compound; system; theory; remark; calculated bandgap shift upon doping, measured between the host-like band edges [eV]
3C-SiC (F-43m) with Pb on 1.56% of the Si sites (7.6×10²⁰ cm⁻³); periodic array of neutral dopants, at the undoped r2SCAN lattice, no spin-orbit coupling; DFT-r2SCAN; the same calculation in HSE06 missed its lab check; -0.010
HfS2 (P-3m1) with P on 5.56% of the S sites (1.7×10²¹ cm⁻³); non-SOC calculation, bulk layered phase, ordered array of charge-neutral dopants, undoped lattice constants from r2SCAN+rVV10; TASK on r²SCAN+rVV10 geometries; the same calculation in HSE06 missed its lab check; -0.345